First-principles data

When an O atom (bonded to 2 In and 2 Zn; 3.36 Å from the defect) at an O vacancy with one H 2.5 Å away (charge -1; as H on metal; the missing O was bonded to 2 In and 2 Zn; the metals nearest to the vacant site are In at 1.7 Å, Zn at 1.8 Å, In at 2.1 Å, Zn at 2.3 Å and Ga at 3.4 Å) in low-density a-InGaZnO₄ (ρ = 5.24 g/cm³) is calculated with LAK on r2SCAN geometries (remark: such values missed their lab check; a learned potential made the glass; it may ionize in a larger cell; metals trap two of the electrons, and in HSE06 such forms are almost never as stable as charge +1), the C_Q (e²qQ/h) of ¹⁷O is 1.84 MHz.
We ran r2SCAN on an O atom (bonded to 2 In, 1 Ga and 1 Zn; 3.15 Å from the defect) at interstitial H (charge -1; as a hydroxyl; nearest metals Ga at 2.4 Å, Ga at 2.6 Å, Zn at 2.7 Å, Ga at 2.8 Å and In at 3.0 Å) in amorphous In-Ga-Zn oxide (In:Ga:Zn = 1:4:1) (remark: such values missed their lab check; a learned potential made the glass; it may ionize in a larger cell; metals trap two of the electrons, and in HSE06 such forms are almost never as stable as charge +1) and found that its C_Q (e²qQ/h) of ¹⁷O is -3.31 MHz and its asymmetry parameter η of the electric field gradient tensor is 0.85.
When an O atom (bonded to 4 In; 3.05 Å from the defect) at interstitial H (charge +1; as a hydroxyl; nearest metals Zn at 2.4 Å, In at 2.6 Å, In at 2.8 Å, In at 2.9 Å and In at 3.0 Å) in In-Zn-O in the amorphous phase (In:Zn at. ratio 2:1) is calculated with r2SCAN (remark: such values missed their lab check; a learned potential made the glass; the structure isn't a minimum in HSE06), the C_Q (e²qQ/h) of ¹⁷O is 3.33 MHz and the asymmetry parameter η of the electric field gradient tensor is 0.50.
We ran HSE06 on r2SCAN geometries on an O atom (bonded to 1 In and 2 Ga at 1.84 to 2.15 Å) in amorphous In-Ga oxide (In:Ga = 3:1) (defect-free, quenched sample 5) (remark: such values missed their lab check; a learned potential made the glass) and found that its C_Q (e²qQ/h) of ¹⁷O is 5.05 MHz.
When an O atom (bonded to 3 Ga; 3.98 Å from the defect) at interstitial H (charge -1; as H on metal; nearest metals Ga at 1.5 Å, Ga at 1.7 Å, Ga at 2.9 Å, In at 3.0 Å and In at 3.3 Å) in In-Ga-O in the amorphous phase (In:Ga at. ratio 1:1) is calculated with r2SCAN (remark: such values missed their lab check; a learned potential made the glass; usually not the lowest form at this charge), the C_Q (e²qQ/h) of ¹⁷O is 4.57 MHz and the asymmetry parameter η of the electric field gradient tensor is 0.56.
We ran LAK on r2SCAN geometries on an O atom (bonded to 1 Ga and 2 Zn; to 2 Ga and 1 Zn without the defect; 2.79 Å from the defect) at interstitial H (charge -1; as H on metal; nearest metals Ga at 1.6 Å, Ga at 2.5 Å, Zn at 2.7 Å, Ga at 2.8 Å and Zn at 3.0 Å) in Ga-Zn-O in the amorphous phase (Ga:Zn at. ratio 1:1) (remark: such values missed their lab check; a learned potential made the glass; usually not the lowest form at this charge; includes a lasting rearrangement of the glass) and found that its C_Q (e²qQ/h) of ¹⁷O is -4.88 MHz.
We ran HSE06 on r2SCAN geometries on an O atom (bonded to 2 In and 1 Ga; to 3 In and 1 Ga without the defect; 2.89 Å from the defect) at interstitial H (charge +1; as a hydroxyl; nearest metals Ga at 2.4 Å, In at 2.5 Å, In at 2.8 Å, In at 2.9 Å and In at 3.0 Å) in amorphous In-Ga-Zn oxide (In:Ga:Zn = 3:2:1) (remark: such values missed their lab check; a learned potential made the glass) and found that its C_Q (e²qQ/h) of ¹⁷O is 4.72 MHz.
When an O atom (bonded to 2 In, 1 Ga and 1 Zn; to 1 In, 1 Ga and 1 Zn without the defect; 2.75 Å from the defect) at interstitial H (charge -1; as H on metal; nearest metals In at 1.8 Å, In at 2.0 Å, Zn at 2.4 Å, Zn at 2.7 Å and In at 3.2 Å) in amorphous In-Ga-Zn oxide (In:Ga:Zn = 2:1:2) is calculated with r2SCAN (remark: such values missed their lab check; a learned potential made the glass; usually not the lowest form at this charge), the C_Q (e²qQ/h) of ¹⁷O is 1.93 MHz and the asymmetry parameter η of the electric field gradient tensor is 0.41.
When an O atom (bonded to 4 In at 2.09 to 2.26 Å) in In₂O₃ with an amorphous structure (melt-quench model no. 6, without defects) is calculated with r2SCAN (remark: such values missed their lab check; a learned potential made the glass), the C_Q (e²qQ/h) of ¹⁷O is 2.17 MHz and the asymmetry parameter η of the electric field gradient tensor is 0.73.
When an O atom (bonded to 3 In at 2.03 to 2.13 Å) in In-Ga-O in the amorphous phase (In:Ga at. ratio 2:1) (melt-quench model no. 8, without defects) is calculated with HSE06 on r2SCAN geometries (remark: such values missed their lab check; a learned potential made the glass), the C_Q (e²qQ/h) of ¹⁷O is 5.10 MHz.
When an O atom (bonded to 3 Ga; 1.57 Å from the defect) at interstitial H (charge +1; as a hydroxyl; nearest metals Ga at 2.5 Å, Ga at 2.6 Å, Ga at 2.6 Å, Ga at 2.7 Å and Ga at 3.3 Å) in amorphous Ga-Zn oxide (Ga:Zn = 5:1) is calculated with LAK on r2SCAN geometries (remark: such values missed their lab check; a learned potential made the glass; includes a lasting rearrangement of the glass), the C_Q (e²qQ/h) of ¹⁷O is -2.91 MHz.
When an O atom (bonded to 1 Ga and 2 Zn; 2.81 Å from the defect) at interstitial H (charge -1; as H on metal; nearest metals Zn at 1.6 Å, Zn at 1.8 Å, Ga at 2.5 Å, Zn at 3.1 Å and Zn at 3.3 Å) in amorphous In-Ga-Zn oxide (In:Ga:Zn = 1:3:6) is calculated with LAK on r2SCAN geometries (remark: such values missed their lab check; a learned potential made the glass; usually not the lowest form at this charge), the C_Q (e²qQ/h) of ¹⁷O is -4.95 MHz.